{"formula": "nickel monosilicide (NiSi)", "sg": "Pnma, orthorhombic", "case": "substrate-free layer, 0.84 nm thick, parallel to the (001) plane, 12 atomic planes, both surfaces ending in Si 0.59 Å above the adjacent Ni plane as cut", "xc": "r2SCAN", "remark": "magnetic here, unlike the bulk, perhaps spuriously; another spin state competes", "density of states at the Fermi level [states/(eV atom)]": 0.307}
{"formula": "aluminum (Al)", "sg": "Fm-3m, cubic", "case": "Ar randomly substituted for Al, 5.8 defects per 100 lattice sites", "xc": "LDA on PBEsol geometries", "remark": "the lattice partly rebuilt itself on relaxing; a cell changed shape, which a film might not allow", "density of states at the Fermi level [states/(eV atom)]": 0.41}
{"formula": "Al3 Ni2", "sg": "P-3m1, trigonal", "case": "suspended 0.85 nm diameter [2-1-10]-oriented nanowire, Al₁₀Ni₇ per period, 17 atoms in total", "xc": "r2SCAN", "density of states at the Fermi level [states/(eV atom)]": 0.590}